{"formula": "Ti5O8", "sg": "P1", "xc": "r2SCAN+U shifted to the HSE06 gap", "computed absorption onset energy minus bandgap [eV]": 0.05, "photon energy hν at the 10 per micron onset of direct absorption [eV]": 1.77, "direct-transition absorption coefficient α(589 nm) [per μm]": 24, "ideal solar cell efficiency for a 0.5 μm thick absorber with direct absorption only [%]": 29.9}
{"formula": "BaCaSn", "sg": "P63mc", "xc": "r2SCAN shifted to the HSE06 gap", "computed absorption onset energy minus bandgap [eV]": 0.57, "photon energy hν at the 10 per micron onset of direct absorption [eV]": 0.88, "direct-transition absorption coefficient α(589 nm) [per μm]": 44, "ideal solar cell efficiency for a 0.5 μm thick absorber with direct absorption only [%]": 0.8}
{"formula": "GaSe2", "sg": "P1", "xc": "r2SCAN+rVV10 shifted to the HSE06 gap", "computed absorption onset energy minus bandgap [eV]": 0.16, "photon energy hν at the 10 per micron onset of direct absorption [eV]": 2.76, "direct-transition absorption coefficient α(589 nm) [per μm]": 0.00, "ideal solar cell efficiency for a 0.5 μm thick absorber with direct absorption only [%]": 17.0}
{"formula": "Cs2CaCe2Se6", "sg": "C2/m", "xc": "r2SCAN+rVV10 shifted to the HSE06 gap", "computed absorption onset energy minus bandgap [eV]": 0.12, "photon energy hν at the 10 per micron onset of direct absorption [eV]": 2.28, "direct-transition absorption coefficient α(589 nm) [per μm]": 0.12, "ideal solar cell efficiency for a 0.5 μm thick absorber with direct absorption only [%]": 18.3}
{"formula": "C17H16ClN3O2", "sg": "P-1", "xc": "r2SCAN+rVV10 shifted to the HSE06 gap", "computed absorption onset energy minus bandgap [eV]": 0.03, "photon energy hν at the 10 per micron onset of direct absorption [eV]": 2.86, "direct-transition absorption coefficient α(589 nm) [per μm]": 0.00, "ideal solar cell efficiency for a 0.5 μm thick absorber with direct absorption only [%]": 5.9}
{"formula": "defect chalcopyrite ZnIn2Se4", "xc": "r2SCAN+rVV10 shifted to the HSE06 gap", "computed absorption onset energy minus bandgap [eV]": 0.04, "photon energy hν at the 10 per micron onset of direct absorption [eV]": 3.04, "direct-transition absorption coefficient α(589 nm) [per μm]": 2.7, "ideal solar cell efficiency for a 0.5 μm thick absorber with direct absorption only [%]": 22.3}
{"formula": "FeMoO4", "sg": "C2", "xc": "r2SCAN+U shifted to the HSE06 gap", "computed absorption onset energy minus bandgap [eV]": 0.10, "photon energy hν at the 10 per micron onset of direct absorption [eV]": 2.62, "direct-transition absorption coefficient α(589 nm) [per μm]": 7.2, "ideal solar cell efficiency for a 0.5 μm thick absorber with direct absorption only [%]": 27.4}
{"formula": "Ba2TeSe", "sg": "R-3m", "xc": "r2SCAN+rVV10 shifted to the HSE06 gap", "computed absorption onset energy minus bandgap [eV]": 0.37, "photon energy hν at the 10 per micron onset of direct absorption [eV]": 3.00, "direct-transition absorption coefficient α(589 nm) [per μm]": 0.00, "ideal solar cell efficiency for a 0.5 μm thick absorber with direct absorption only [%]": 6.6}